Computed values

We ran r2SCAN+rVV10 on Li3Br3(ClO2)2 (space group P2) and found that its static dielectric constant is 6.0.
We ran r²SCAN on Ba2La2ZnW2O12 (space group R-3) and found that its formation energy is -2.98 eV/atom.
When PbZnS2 (space group #62) is calculated with HSE, the calculated band gap is 2.53 eV.
When Pb2Al2Te5 (space group #164) is calculated with r2SCAN+rVV10, the formation energy is -0.43 eV/atom.
When Na2LiBaH4F (space group I4/mcm) is calculated with r2SCAN+rVV10, the formation energy is -1.02 eV/atom.
When LiZrIn2 (space group #123) is calculated with r²SCAN, the net magnetic moment is 0.00 μB/atom.
We ran DD-r2SCANH with spin-orbit coupling on SrZn2P2 (space group P-3m1) and found that its excess of the least direct gap over the band gap by DD-r2SCANH is 0.25 eV.
When Hf5H3 (space group #166) is calculated with GGA-PBEsol, the spin polarisation of the current, negative for the minority spin is 0.0 % and the ratio of the middle to the lowest plasma frequency is 3.3.